Calculations on holes in zirconium titanium nitride (ZrTi2N4) (Cmcm, No. 63) with HSE06 with spin–orbit coupling yield a Seebeck coefficient at 900 K (doping 1e+19 per cm³) of -5 μV/K.